According to DFT (r2SCAN), the (151) surface of Fe5Co [Cmmm] has a surface energy of 2.75 J/m2.
According to hybrid DFT (HSE06), Zn3SbI2Cl [Pm, no. 6] has a theoretical least direct gap of 1.57 eV.